compound, space group, system, theory, surface energy [J/m^2]
Al1 As4 Ga2 Tl1 (001), "I4̄, #82", -, DFT-r2SCAN, 0.70
Ta3Ru8Al3Sn2, Pm-3m, (110) surface, DFT-r2SCAN, 2.36